At the r2SCAN-D4//ωB97X-D3(BJ) level, gaseous Y(OH) (name: hydroxoyttrium) (remark: not checked against measurements) shows a vertical ionization energy of 5.84 eV and an adiabatic ionization energy of 5.81 eV.
At the r2SCAN + Boltzmann transport with a constant mean free path level, NaHg (Cmcm) (r2SCAN structure, axes c < a < b) (remark: this method missed its lab check; so anisotropic that a polycrystal's value can lie far from the mean) shows an ordinary weak-field Hall coefficient at 295 K (negative if electron-like) (field along a) of -3.79 ×10⁻¹⁰ m³/C, an ordinary weak-field Hall coefficient at 295 K (negative if electron-like) (field along b) of -2.89 ×10⁻¹⁰ m³/C, an ordinary weak-field Hall coefficient at 295 K (negative if electron-like) (field along c) of -4.01 ×10⁻¹⁰ m³/C and an ordinary weak-field Hall coefficient at 295 K (negative if electron-like) (averaged over directions) of -3.56 ×10⁻¹⁰ m³/C.
According to LC-ωPBE-D3(BJ)/SMD//B3LYP-D4, the reaction of F⁻ with the SiGe oxide cluster model Si(OH)3-OGe(OH)3 that breaks the Si–O bond in aqueous solution (associative attack at 1 molar etchant, with 3 more water molecules included explicitly) (remark: this method missed its lab check; the change with temperature is unreliable) has a log10 of the Eyring rate per bond in s⁻¹ (80 °C, 1 mol/L of etchant) of 1.6.
At the TASK level, a Ga dangling bond (backed by three N) near the interface of Si3N4 on the polar faces of GaN (0.6 Å into the GaN from interface 1, the Ga face, (0001), of GaN against Si3N4) (remark: one site in one model; a metastable level in HSE06; the same calculation in HSE06 failed its lab check on Si and SiC) shows a transition level above valence band of GaN (+1/0) of 2.13 eV.
At the PBE0-D3(BJ)//ωB97X-D3(BJ) level, the gas-phase dissociative ionization e⁻ + Al(OSiH3) → Al + SiH3O⁺ (rearranged) + 2 e⁻ (remark: not checked against measurements) shows a thermochemical threshold energy at 0 K of 11.97 eV.
According to ωB97M(2)//PBE0-D3(BJ), the gas-phase reaction B(OiPr)3 + HF → BF(OiPr)2 + iPrOH (remark: not checked against measurements; the barrier from the reactants' complex may be much higher) has an activation enthalpy at 298 K (one step, from separated reactants) of 68.5 kJ/mol.
At the HSE06 + Boltzmann transport with a constant mean free path level, half-Heusler CaAuBi (after r2SCAN structural relaxation) (remark: not checked against measurements; without dispersion, so weakly bound layers or chains may lie too far apart; its Fermi surface is small, so slight doping could change this greatly) shows a transverse orbital magnetoresistance Δρ/ρ (averaged over three axes, with field times mean free path at 100 T nm) of 8.1 %, a transverse orbital magnetoresistance Δρ/ρ (averaged over three axes, with field times mean free path at 1000 T nm) of 380 %, a longitudinal orbital magnetoresistance Δρ/ρ (averaged over three axes, with field times mean free path at 100 T nm) of 7.8 % and a longitudinal orbital magnetoresistance Δρ/ρ (averaged over three axes, with field times mean free path at 1000 T nm) of 140 %.
At the PBEsol (partly with r2SCAN force constants) + T-matrix and Boltzmann transport level, W replacing Sn in cassiterite (SnO2) (+2 charge state, 1 × 10²⁰ defects per cm³, excluding scattering by free carriers, isotropic average) (remark: the same calculation in r2SCAN missed its lab check on dopants that give free carriers; the defect's scattering is probably a little low; the change in the bonds probably reaches beyond the atoms calculated) shows a lattice thermal conductivity at 300 K (free paths limited by boundaries to 20 nm) of 8.75 W/(m K), a lattice thermal conductivity at 300 K (free paths limited by boundaries to 100 nm) of 14.6 W/(m K) and a lattice thermal conductivity at 300 K (free paths limited by boundaries to 1000 nm) of 21.4 W/(m K).
According to HSE06 on r2SCAN geometries, an In atom (bonded to 6 O; 3.30 Å from the defect) at an O vacancy holding two H (charge 0; as two H on metals; the missing O was bonded to 1 In and 2 Ga; nearest metals Ga at 1.8 Å, In at 2.1 Å, Ga at 2.9 Å, Ga at 3.0 Å and Ga at 3.3 Å) in amorphous In-Ga oxide (In:Ga = 1:1) (remark: such values missed their lab check, which had only other elements; a learned potential made the glass; includes a lasting rearrangement of the glass) has a quadrupole coupling C_Q of ¹¹⁵In of 290 MHz.
At the rev-vdW-DF2 level, CH3OH(ads) → CH3(ads) + OH(ads) on Si-terminated t-MoSi2(112) (remark: not checked against measurements) shows a reaction energy (each species adsorbed separately) of -2.19 eV.
At the HSE06 on r2SCAN geometries level, an O atom (bonded to 1 In, 1 Ga and 1 Zn; 2.98 Å from the defect) at an O vacancy (charge 0; the missing O was bonded to 1 In, 2 Ga and 1 Zn; nearest metals Ga at 1.6 Å, In at 1.7 Å, Ga at 2.1 Å, Zn at 2.5 Å and Zn at 3.6 Å) in a-In–Ga–Zn–O with cation ratio In:Ga:Zn = 1:2:1 (remark: such values missed their lab check; a learned potential made the glass) shows a quadrupole coupling C_Q of ¹⁷O of 5.20 MHz.
According to r2SCAN+rVV10, a shorted capacitor of wurtzite Al0.67Sc0.33N (0001) between Al-ended RhAl(001) electrodes (8 cation planes thick, ordered alloy with zigzag chains of the rarer cation, CsCl-type RhAl strained to fit the film, abrupt single-domain model) (remark: not checked against measurements; the electrode is strained by up to 5.3%) has an out-of-plane polarization in the film's middle as a share of the bulk's of 106 %.
According to transition-state theory with Eckart tunneling on PW6B95-D3(BJ)//ωB97X-D3(BJ), the gas-phase reaction of CuCl with H2 giving the oxidative-addition product CuH2Cl (remark: the same calculation in ωB97M-V missed its lab check on rates; needs a change of spin, so may be far slower; may be far slower at low pressure; a path in another spin may be far faster) has a log10 of the rate constant in cm³ molecule⁻¹ s⁻¹ (100 °C, triplet path, high-pressure limit) of -54.7, a log10 of the rate constant in cm³ molecule⁻¹ s⁻¹ (200 °C, triplet path, high-pressure limit) of -45.3, a log10 of the rate constant in cm³ molecule⁻¹ s⁻¹ (300 °C, triplet path, high-pressure limit) of -39.2 and a log10 of the rate constant in cm³ molecule⁻¹ s⁻¹ (400 °C, triplet path, high-pressure limit) of -34.8.
At the r2SCAN meta-GGA level, tetragonal (P42/nmc) ZrO2 with La on 12.5% of the cation sites and compensating vacancies on 3.12% of the O sites, with the dopants filling adjacent cation planes in turn, normal to the polar phase's a axis (Zr28La4O62 supercell, zero stress) (remark: the same calculation in r2SCAN+rVV10 missed its lab check; the tetragonal cell is distorted, and is tetragonal only on average; the cell is held, and may deform if free; functionals disagree widely) shows a mean static permittivity (at fixed strain) of 49.5, a lowest principal static permittivity (at fixed strain) of 29.2, a middle principal static permittivity (at fixed strain) of 37.2 and a highest principal static permittivity (at fixed strain) of 82.2.
At the PBE0-D3(BJ)//ωB97X-D3(BJ) level, the gas-phase ion-pair formation e⁻ + Al(tBu)3 → Al(tBu)2⁻ + tBu⁺ + e⁻ (remark: not checked against measurements) shows a thermochemical threshold energy at 0 K of 8.35 eV.
According to r2SCAN on HSE06 geometries, an interstitial N atom complexed with an interstitial H atom in 4H-SiC (P6_3mc) (4H, q = +1, S = 1/2, approx. Cs point group) has a net spin on all the C atoms of 0.40 electrons, a net spin on all the H atoms of 0.01 electrons, a net spin on all the N atoms of 0.43 electrons and a net spin on all the Si atoms of 0.16 electrons.